First-principles data

transition-state theory on PBE0-D3(BJ) gives the gas-phase reaction Pt(Me-amd)2 + H2O → Pt(OH)(Me-amd) + HMe-amd (Me-amd: N,N'-dimethylacetamidinato) (remark: not checked against measurements; the saddle lies below the separated products; the barrier from the reactants' complex may be much higher) a log10 of the pseudo-first-order rate coefficient (s⁻¹) at 200 °C under 100 Pa of the co-reactant of -7.4, a log10 of the pseudo-first-order rate coefficient (s⁻¹) at 300 °C under 100 Pa of the co-reactant of -4.5 and a log10 of the pseudo-first-order rate coefficient (s⁻¹) at 400 °C under 100 Pa of the co-reactant of -3.2.
transition-state theory on ωB97M(2)//PBE0-D3(BJ) predicts that the gas-phase reaction SnF4 + H2S → SnF3(SH) + HF (remark: not checked against measurements; the barrier from the reactants' complex may be much higher) has a log10 of the pseudo-first-order rate coefficient (s⁻¹) at 200 °C under 100 Pa of the co-reactant of 1.0, a log10 of the pseudo-first-order rate coefficient (s⁻¹) at 300 °C under 100 Pa of the co-reactant of 1.3 and a log10 of the pseudo-first-order rate coefficient (s⁻¹) at 400 °C under 100 Pa of the co-reactant of 1.6.
transition-state theory on r2SCAN-D4//PBE0-D3(BJ) predicts that the gas-phase reaction TiMe4 + H2O → TiMe3(OH) + CH4 (remark: not checked against measurements; the barrier from the reactants' complex may be much higher) has a log10 of the pseudo-first-order rate coefficient (s⁻¹) at 200 °C under 100 Pa of the co-reactant of 2.3, a log10 of the pseudo-first-order rate coefficient (s⁻¹) at 300 °C under 100 Pa of the co-reactant of 2.4 and a log10 of the pseudo-first-order rate coefficient (s⁻¹) at 400 °C under 100 Pa of the co-reactant of 2.5.
transition-state theory on ωB97M-V//PBE0-D3(BJ) predicts that the gas-phase reaction P(OEt)3 + H2O → P(OH)(OEt)2 + EtOH (remark: not checked against measurements; the barrier from the reactants' complex may be much higher) has a log10 of the pseudo-first-order rate coefficient (s⁻¹) at 200 °C under 100 Pa of the co-reactant of -15.3, a log10 of the pseudo-first-order rate coefficient (s⁻¹) at 300 °C under 100 Pa of the co-reactant of -12.3 and a log10 of the pseudo-first-order rate coefficient (s⁻¹) at 400 °C under 100 Pa of the co-reactant of -10.2.
transition-state theory on PBE0-D3(BJ) predicts that the gas-phase reaction VOCl3 + HF → VOFCl2 + HCl (remark: not checked against measurements; the barrier from the reactants' complex may be much higher) has a log10 of the pseudo-first-order rate coefficient (s⁻¹) at 200 °C under 100 Pa of the co-reactant of -1.9, a log10 of the pseudo-first-order rate coefficient (s⁻¹) at 300 °C under 100 Pa of the co-reactant of -1.0 and a log10 of the pseudo-first-order rate coefficient (s⁻¹) at 400 °C under 100 Pa of the co-reactant of -0.4.
transition-state theory on r2SCAN-D4//PBE0-D3(BJ) gives the gas-phase reaction B(OtBu)3 + H2S → B(OtBu)2(SH) + tBuOH (remark: not checked against measurements; the barrier from the reactants' complex may be much higher) a log10 of the pseudo-first-order rate coefficient (s⁻¹) at 200 °C under 100 Pa of the co-reactant of -9.6, a log10 of the pseudo-first-order rate coefficient (s⁻¹) at 300 °C under 100 Pa of the co-reactant of -7.6 and a log10 of the pseudo-first-order rate coefficient (s⁻¹) at 400 °C under 100 Pa of the co-reactant of -6.1.
transition-state theory on CCSD(T)//PBE0-D3(BJ) predicts that the gas-phase reaction MoF6 + H2O → MoF5(OH) + HF (remark: not checked against measurements; the barrier from the reactants' complex may be much higher) has a log10 of the pseudo-first-order rate coefficient (s⁻¹) at 200 °C under 100 Pa of the co-reactant of -4.6, a log10 of the pseudo-first-order rate coefficient (s⁻¹) at 300 °C under 100 Pa of the co-reactant of -3.3 and a log10 of the pseudo-first-order rate coefficient (s⁻¹) at 400 °C under 100 Pa of the co-reactant of -2.4.
transition-state theory on r2SCAN-D4//PBE0-D3(BJ) gives the gas-phase reaction SiH2(NHtBu)2 + H2O → SiH(NHtBu)2(OH) + H2 (remark: not checked against measurements; the barrier from the reactants' complex may be much higher) a log10 of the pseudo-first-order rate coefficient (s⁻¹) at 200 °C under 100 Pa of the co-reactant of -10.1, a log10 of the pseudo-first-order rate coefficient (s⁻¹) at 300 °C under 100 Pa of the co-reactant of -8.0 and a log10 of the pseudo-first-order rate coefficient (s⁻¹) at 400 °C under 100 Pa of the co-reactant of -6.5.
transition-state theory on ωB97M-V//PBE0-D3(BJ) gives the gas-phase reaction Ti(C5Me5)(OMe)3 + HF → TiF(OMe)3 + C5Me5H (remark: not checked against measurements; the barrier from the reactants' complex may be much higher) a log10 of the pseudo-first-order rate coefficient (s⁻¹) at 200 °C under 100 Pa of the co-reactant of -6.3, a log10 of the pseudo-first-order rate coefficient (s⁻¹) at 300 °C under 100 Pa of the co-reactant of -4.7 and a log10 of the pseudo-first-order rate coefficient (s⁻¹) at 400 °C under 100 Pa of the co-reactant of -3.7.
transition-state theory on r2SCAN-D4//PBE0-D3(BJ) predicts that the gas-phase reaction Y(OiPr)3 + NH3 → Y(NH2)(OiPr)2 + iPrOH (remark: not checked against measurements; the saddle lies below the separated products; the reactants first form a complex; the barrier from the reactants' complex may be much higher) has a log10 of the pseudo-first-order rate coefficient (s⁻¹) at 200 °C under 100 Pa of the co-reactant of -0.9, a log10 of the pseudo-first-order rate coefficient (s⁻¹) at 300 °C under 100 Pa of the co-reactant of 0.7 and a log10 of the pseudo-first-order rate coefficient (s⁻¹) at 400 °C under 100 Pa of the co-reactant of 1.8.
transition-state theory on ωB97M-V//PBE0-D3(BJ) predicts that the gas-phase reaction ZrCp(NMe2)3 + HF → ZrCpF(NMe2)2 + HNMe2 (remark: not checked against measurements; the reactants first form a complex; the barrier from the reactants' complex may be much higher) has a log10 of the pseudo-first-order rate coefficient (s⁻¹) at 300 °C under 100 Pa of the co-reactant of 6.5 and a log10 of the pseudo-first-order rate coefficient (s⁻¹) at 400 °C under 100 Pa of the co-reactant of 5.9.
transition-state theory on r2SCAN-D4//PBE0-D3(BJ) gives the gas-phase reaction SbEt3 + HF → SbEt2F + C2H6 (remark: not checked against measurements; the barrier from the reactants' complex may be much higher) a log10 of the pseudo-first-order rate coefficient (s⁻¹) at 200 °C under 100 Pa of the co-reactant of -8.8, a log10 of the pseudo-first-order rate coefficient (s⁻¹) at 300 °C under 100 Pa of the co-reactant of -6.8 and a log10 of the pseudo-first-order rate coefficient (s⁻¹) at 400 °C under 100 Pa of the co-reactant of -5.3.